| compound | space group | case | functional | remark | result |
|---|---|---|---|---|---|
| Cs2Ir2P2Cl | I4/mmm | (001) surface | r2SCAN+rVV10 | - | surface energy σ 0.5 J/m^2 |
| Hf2Sn | C2/m | - | r²SCAN | - | shear modulus 52 GPa; Young's modulus E 136 GPa |
| BeGeN2 | Pna21 | (210) surface | r²SCAN | may be polar | surface energy σ 2.3 J/m^2 |
| Ca3Y2GeS4 | C2/m | - | r²SCAN | - | compression modulus 67 GPa |